tetragonal YZrN₂(110) slab (P4/mmm), thickness t = 4.7 Å by HSE06 (remark: doubtful: it includes the strain energy of another functional's geometry) => surface formation energy 1.29 J/m2
CoAl3 (P42/mnm), neutral Al vacancy (2-fold site), 32-atom cell, Al-rich by SevenNet-0 (machine-learned potential) => formation energy 0.83 eV
Ga2BN3 (Imm2), neutral Ga-on-B antisite, 30-atom cell by TASK => calculated widest DOS gap near the Fermi level E_F 3.683 eV, calculated energy gap between occupied and unoccupied states 3.683 eV
monoclinic Zr₂Ni₂Si₃ (P2₁/m), Ti dopant on a Zr site (9-fold site), 1-in-8 replacement by r²SCAN+SOC => substitution energy 0.99 eV